DFT results

DFT (r2SCAN) run on low-density amorphous InGaZnO4 (5.24 g/cm³), O atom (neighbours Ga at 1.82 Å (which has 3 O), Zn at 1.86 Å (3 O), In at 2.26 Å (5 O); 2.61 Å from the defect) at an O vacancy (charge +1; the missing O was bonded to 2 Ga and 2 Zn; nearest metals Ga at 1.7 Å, Ga at 1.9 Å, Zn at 2.5 Å, Zn at 3.3 Å and Zn at 3.7 Å) (remark: not checked against measurements; a learned potential made the glass; this form is never the stable one in HSE06) finished: Fermi contact coupling A_iso of ¹⁷O = -35.1 MHz, ¹⁷O hyperfine tensor eigenvalue closest to zero = -23.5 MHz, principal ¹⁷O HFCC (middle in magnitude) = -23.8 MHz, largest-magnitude principal value of the ¹⁷O hyperfine tensor = -57.9 MHz